Calculated properties

Calculations on the reaction Ni(CH2CHCH2)(Cp)* → Ni(cyclo[CCHCHCHCH])(CH2CHCH2)* + H* on Ni(111) with rev-vdW-DF2 yield a breaking C-H bond distance at the TS of 1.65 Å, a magnitude of the imaginary vibrational wavenumber at the saddle point, slab kept rigid of 817 1/cm, a net charge on the adsorbate at the saddle point (Bader partitioning) of -0.18 e and a ZPE difference between transition state and initial state of -0.11 eV.
Calculations on the dissociation of adsorbed C2H4 into adsorbed CH2CH and H on the Al/Co-terminated CoAl(110) surface with rev-vdW-DF2 yield a breaking C-H bond distance at the TS of 1.70 Å, a magnitude of the imaginary vibrational wavenumber at the saddle point, slab kept rigid of 691 1/cm, a net charge on the adsorbate at the saddle point (Bader partitioning) of -0.79 e and a ZPE difference between transition state and initial state of -0.13 eV.
With rev-vdW-DF2, we obtain for the reaction HCO* → CO* + H* on Si-terminated TaSi2(10-12) (remark: the surface itself rearranges) a breaking C-H bond distance at the TS of 1.67 Å, a magnitude of the imaginary vibrational wavenumber at the saddle point, slab kept rigid of 903 1/cm, a net charge on the adsorbate at the saddle point (Bader partitioning) of -1.50 e and a ZPE difference between transition state and initial state of -0.15 eV.
Calculations on cleavage of hydrogen from surface-bound CH2NH2, with CHNH2 and H both staying adsorbed, on RuAl(100) terminated by aluminum with rev-vdW-DF2 yield a breaking C-H bond distance at the TS of 1.99 Å, a magnitude of the imaginary vibrational wavenumber at the saddle point, slab kept rigid of 465 1/cm, a net charge on the adsorbate at the saddle point (Bader partitioning) of -0.91 e and a ZPE difference between transition state and initial state of -0.18 eV.
Calculations on the reaction CH2CHCH* + O* → CHCHCH* + OH* on Rh(211) with rev-vdW-DF2 yield a breaking C-H bond distance at the TS of 1.31 Å, a transition-state H–O distance for the bond being formed of 1.36 Å, a magnitude of the imaginary vibrational wavenumber at the saddle point, slab kept rigid of 1304 1/cm, a net charge on the adsorbate at the saddle point (Bader partitioning) of -0.99 e and a ZPE difference between transition state and initial state of -0.19 eV.
Calculations on the reaction C2H5* + O* → CH3CH* + OH* on the Ru(0001) surface with rev-vdW-DF2 yield a breaking C-H bond distance at the TS of 1.55 Å, a transition-state H–O distance for the bond being formed of 1.29 Å, a magnitude of the imaginary vibrational wavenumber at the saddle point, slab kept rigid of 1509 1/cm, a net charge on the adsorbate at the saddle point (Bader partitioning) of -0.98 e and a ZPE difference between transition state and initial state of -0.15 eV.
With rev-vdW-DF2, we obtain for the reaction CHCHCHCH* → CHCHCHC* + H* on Mo(110) a breaking C-H bond distance at the TS of 1.53 Å, a magnitude of the imaginary vibrational wavenumber at the saddle point, slab kept rigid of 1038 1/cm, a net charge on the adsorbate at the saddle point (Bader partitioning) of -1.73 e and a ZPE difference between transition state and initial state of -0.13 eV.
Calculations on the dissociation of adsorbed CH2N into adsorbed HCN and H on the Hf/N-terminated HfN(100) surface with rev-vdW-DF2 yield a breaking C-H bond distance at the TS of 1.61 Å, a magnitude of the imaginary vibrational wavenumber at the saddle point, slab kept rigid of 817 1/cm, a net charge on the adsorbate at the saddle point (Bader partitioning) of -1.42 e and a ZPE difference between transition state and initial state of -0.13 eV.
Calculations on the reaction HCHO* → HCO* + H* on Ir(111) precovered with 13.6 F per nm² (1.03 nm² cell) with rev-vdW-DF2 yield a breaking C-H bond distance at the TS of 1.24 Å, a magnitude of the imaginary vibrational wavenumber at the saddle point, slab kept rigid of 213 1/cm, a net charge on the adsorbate at the saddle point (Bader partitioning) of 0.22 e and a ZPE difference between transition state and initial state of -0.09 eV.
Calculations on the reaction Sc(Cp)* → Sc(cyclo[CCHCHCHCH])* + H* on Al/Sc-terminated Al3Sc(111) with rev-vdW-DF2 yield a breaking C-H bond distance at the TS of 1.72 Å, a magnitude of the imaginary vibrational wavenumber at the saddle point, slab kept rigid of 1004 1/cm, a net charge on the adsorbate at the saddle point (Bader partitioning) of -0.07 e and a ZPE difference between transition state and initial state of -0.20 eV.
With rev-vdW-DF2, we obtain for the reaction CH3CH(CH3)NC(CH3)NC(CH2)CH3* + O* → CH3CH(CH3)NC(CH3)NC(CH2)CH2* + OH* on Cu(111) a breaking C-H bond distance at the TS of 1.40 Å, a transition-state H–O distance for the bond being formed of 1.21 Å, a magnitude of the imaginary vibrational wavenumber at the saddle point, slab kept rigid of 1139 1/cm, a net charge on the adsorbate at the saddle point (Bader partitioning) of -1.28 e and a ZPE difference between transition state and initial state of -0.13 eV.
Calculations on the reaction Ti(N(CH3)2)* → Ti(CH3NCH2)* + H* on Si-terminated C49-TiSi2(021) (axes a < c < b) with rev-vdW-DF2 (remark: the barrier may be too low, as DFT didn't follow the whole path) yield a breaking C-H bond distance at the TS of 1.79 Å, a magnitude of the imaginary vibrational wavenumber at the saddle point, slab kept rigid of 314 1/cm, a net charge on the adsorbate at the saddle point (Bader partitioning) of 0.70 e and a ZPE difference between transition state and initial state of -0.16 eV.
Calculations on the reaction cyclo[CH2CH2CHCHCH]* → CpH* + H* on Ni-terminated δ-Ni2Si(100) (axes b < a < c) with rev-vdW-DF2 yield a breaking C-H bond distance at the TS of 1.50 Å, a magnitude of the imaginary vibrational wavenumber at the saddle point, slab kept rigid of 645 1/cm, a net charge on the adsorbate at the saddle point (Bader partitioning) of -0.20 e and a ZPE difference between transition state and initial state of -0.12 eV.
Calculations on cleavage of hydrogen from surface-bound CH3CH(CH2)CH3, with CH3C(CH2)CH3 and H both staying adsorbed, on Al3Ti(110) terminated by aluminum with rev-vdW-DF2 yield a breaking C-H bond distance at the TS of 1.97 Å, a magnitude of the imaginary vibrational wavenumber at the saddle point, slab kept rigid of 263 1/cm, a net charge on the adsorbate at the saddle point (Bader partitioning) of -0.81 e and a ZPE difference between transition state and initial state of -0.16 eV.
Calculations on cleavage of hydrogen from surface-bound CHCHC, with CCHC and H both staying adsorbed, on Al3Ta(110) terminated by aluminum with rev-vdW-DF2 (remark: a much lower path may exist) yield a breaking C-H bond distance at the TS of 1.41 Å, a magnitude of the imaginary vibrational wavenumber at the saddle point, slab kept rigid of 620 1/cm, a net charge on the adsorbate at the saddle point (Bader partitioning) of -3.31 e and a ZPE difference between transition state and initial state of -0.14 eV.
With rev-vdW-DF2, we obtain for the reaction Ti(CH3CH(CH3)O)4* → Ti(CH3CH(CH3)O)3(CH3C(CH3)O)* + H* on Al-terminated γ-TiAl(110) a breaking C-H bond distance at the TS of 1.92 Å, a magnitude of the imaginary vibrational wavenumber at the saddle point, slab kept rigid of 608 1/cm, a net charge on the adsorbate at the saddle point (Bader partitioning) of -2.45 e and a ZPE difference between transition state and initial state of -0.26 eV.